Computed values

a switching path (energies and Berry phases in r²SCAN+rVV10) gives NbSI3 (space group No. 5) a theoretical polarization switching field of 8.4 MV/cm.

a switching path (energies and Berry phases in r²SCAN+U) predicts that rhombohedral BiFeO3 (space group No. 161) has a theoretical polarization switching field of 11.6 MV/cm.